Computed values

NiAg₇Al₈ in Pm3̄m | GAM (remark: doubtful: the cell and its end members may not have kept one structure) | energy of mixing from NiAl and AgAl in the Pm-3m structure: 11.84 meV/atom